DFT results

When the gas-phase reaction SiH3(OMe) → SiH4 + HCHO is calculated with transition-state theory on ωB97M(2)//PBE0-D3(BJ) (remark: not checked against measurements), the log10 of the first-order rate coefficient at the high-pressure limit, in s⁻¹, at 200 °C is -22.1, the log10 of the first-order rate coefficient at the high-pressure limit, in s⁻¹, at 300 °C is -16.0 and the log10 of the first-order rate coefficient at the high-pressure limit, in s⁻¹, at 400 °C is -11.7.

We ran transition-state theory on r²SCAN-D4//PBE0-D3(BJ) on the gas-phase reaction BH2(iBu) → BH + isobutane (remark: not checked against measurements; the saddle lies below the separated products; the program warned about an electronic state) and found that its log10 of the first-order rate coefficient at the high-pressure limit, in s⁻¹, at 200 °C is -28.1, its log10 of the first-order rate coefficient at the high-pressure limit, in s⁻¹, at 300 °C is -20.8 and its log10 of the first-order rate coefficient at the high-pressure limit, in s⁻¹, at 400 °C is -15.8.

When the gas-phase reaction MoHCl3 → MoCl2 + HCl is calculated with transition-state theory on ωB97M(2)//PBE0-D3(BJ) (remark: not checked against measurements; the products need a change of spin), the log10 of the first-order rate coefficient at the high-pressure limit, in s⁻¹, at 200 °C is -13.8, the log10 of the first-order rate coefficient at the high-pressure limit, in s⁻¹, at 300 °C is -8.8 and the log10 of the first-order rate coefficient at the high-pressure limit, in s⁻¹, at 400 °C is -5.3.

We ran transition-state theory on CCSD(T)//PBE0-D3(BJ) on the gas-phase reaction TiCl3(OEt) → TiHCl3 + MeCHO (remark: not checked against measurements; the saddle lies below the separated products) and found that its log10 of the first-order rate coefficient at the high-pressure limit, in s⁻¹, at 200 °C is -12.6, its log10 of the first-order rate coefficient at the high-pressure limit, in s⁻¹, at 300 °C is -8.0 and its log10 of the first-order rate coefficient at the high-pressure limit, in s⁻¹, at 400 °C is -4.8.

We ran transition-state theory on ωB97M(2)//PBE0-D3(BJ) on the gas-phase reaction GaMe2(NHMe) → GaHMe2 + HN=CH2 (remark: not checked against measurements) and found that its log10 of the first-order rate coefficient at the high-pressure limit, in s⁻¹, at 200 °C is -6.0, its log10 of the first-order rate coefficient at the high-pressure limit, in s⁻¹, at 300 °C is -2.7 and its log10 of the first-order rate coefficient at the high-pressure limit, in s⁻¹, at 400 °C is -0.4.

We ran transition-state theory on r²SCAN-D4//PBE0-D3(BJ) on the gas-phase reaction GaEt → GaH + C2H4 (remark: not checked against measurements; the saddle lies below the separated products) and found that its log10 of the first-order rate coefficient at the high-pressure limit, in s⁻¹, at 200 °C is 2.7, its log10 of the first-order rate coefficient at the high-pressure limit, in s⁻¹, at 300 °C is 5.1 and its log10 of the first-order rate coefficient at the high-pressure limit, in s⁻¹, at 400 °C is 6.7.

We ran transition-state theory on CCSD(T)//PBE0-D3(BJ) on the gas-phase reaction AlCl2(NEt2) → AlHCl2 + EtN=CHMe (remark: not checked against measurements; the saddle lies below the separated products) and found that its log10 of the first-order rate coefficient at the high-pressure limit, in s⁻¹, at 200 °C is -3.3, its log10 of the first-order rate coefficient at the high-pressure limit, in s⁻¹, at 300 °C is -0.4 and its log10 of the first-order rate coefficient at the high-pressure limit, in s⁻¹, at 400 °C is 1.7.

We ran transition-state theory on ωB97M-V//PBE0-D3(BJ) on the gas-phase reaction BH2(OEt) → BH + EtOH (remark: not checked against measurements; the saddle lies below the separated products) and found that its log10 of the first-order rate coefficient at the high-pressure limit, in s⁻¹, at 200 °C is -37.7, its log10 of the first-order rate coefficient at the high-pressure limit, in s⁻¹, at 300 °C is -28.1 and its log10 of the first-order rate coefficient at the high-pressure limit, in s⁻¹, at 400 °C is -21.7.

We ran transition-state theory on CCSD(T)//PBE0-D3(BJ) on the gas-phase reaction SnH3(SiMe3) → SnH2 + SiHMe3 (remark: not checked against measurements) and found that its log10 of the first-order rate coefficient at the high-pressure limit, in s⁻¹, at 200 °C is -0.5, its log10 of the first-order rate coefficient at the high-pressure limit, in s⁻¹, at 300 °C is 1.9 and its log10 of the first-order rate coefficient at the high-pressure limit, in s⁻¹, at 400 °C is 3.6.

We ran transition-state theory on r²SCAN-D4//PBE0-D3(BJ) on the gas-phase reaction Si(nPr)Cl3 → SiHCl3 + propene (remark: not checked against measurements) and found that its log10 of the first-order rate coefficient at the high-pressure limit, in s⁻¹, at 200 °C is -20.4, its log10 of the first-order rate coefficient at the high-pressure limit, in s⁻¹, at 300 °C is -14.5 and its log10 of the first-order rate coefficient at the high-pressure limit, in s⁻¹, at 400 °C is -10.3.

When the gas-phase reaction V(NtBu)(OtBu)3 → V(NtBu)(OH)(OtBu)2 + Me2C=CH2 is calculated with transition-state theory on PBE0-D3(BJ) (remark: not checked against measurements), the log10 of the first-order rate coefficient at the high-pressure limit, in s⁻¹, at 200 °C is -9.7, the log10 of the first-order rate coefficient at the high-pressure limit, in s⁻¹, at 300 °C is -5.5 and the log10 of the first-order rate coefficient at the high-pressure limit, in s⁻¹, at 400 °C is -2.5.

We ran transition-state theory on CCSD(T)//PBE0-D3(BJ) on the gas-phase reaction PH2(OiPr) → PH + iPrOH (remark: not checked against measurements; the products need a change of spin) and found that its log10 of the first-order rate coefficient at the high-pressure limit, in s⁻¹, at 200 °C is -15.8, its log10 of the first-order rate coefficient at the high-pressure limit, in s⁻¹, at 300 °C is -10.6 and its log10 of the first-order rate coefficient at the high-pressure limit, in s⁻¹, at 400 °C is -7.0.

We ran transition-state theory on r²SCAN-D4//PBE0-D3(BJ) on the gas-phase reaction Si(NMe2)3(OEt) → SiH(NMe2)3 + MeCHO (remark: not checked against measurements) and found that its log10 of the first-order rate coefficient at the high-pressure limit, in s⁻¹, at 200 °C is -18.3, its log10 of the first-order rate coefficient at the high-pressure limit, in s⁻¹, at 300 °C is -12.9 and its log10 of the first-order rate coefficient at the high-pressure limit, in s⁻¹, at 400 °C is -9.0.

We ran transition-state theory on r²SCAN-D4//PBE0-D3(BJ) on the gas-phase reaction CrO2(NMe2)2 → CrO2H(NMe2) + MeN=CH2 (remark: not checked against measurements) and found that its log10 of the first-order rate coefficient at the high-pressure limit, in s⁻¹, at 200 °C is -10.9, its log10 of the first-order rate coefficient at the high-pressure limit, in s⁻¹, at 300 °C is -6.7 and its log10 of the first-order rate coefficient at the high-pressure limit, in s⁻¹, at 400 °C is -3.7.

We ran transition-state theory on r²SCAN-D4//PBE0-D3(BJ) on the gas-phase reaction AlH2(NiPr2) → AlH3 + iPrN=CMe2 (remark: not checked against measurements; the saddle lies below the separated products) and found that its log10 of the first-order rate coefficient at the high-pressure limit, in s⁻¹, at 200 °C is 1.1, its log10 of the first-order rate coefficient at the high-pressure limit, in s⁻¹, at 300 °C is 3.2 and its log10 of the first-order rate coefficient at the high-pressure limit, in s⁻¹, at 400 °C is 4.7.

We ran transition-state theory on PBE0-D3(BJ) on the gas-phase reaction TaH(OEt)4 → Ta(OEt)3 + EtOH (remark: not checked against measurements; the saddle lies below the separated products) and found that its log10 of the first-order rate coefficient at the high-pressure limit, in s⁻¹, at 200 °C is -12.2, its log10 of the first-order rate coefficient at the high-pressure limit, in s⁻¹, at 300 °C is -7.7 and its log10 of the first-order rate coefficient at the high-pressure limit, in s⁻¹, at 400 °C is -4.6.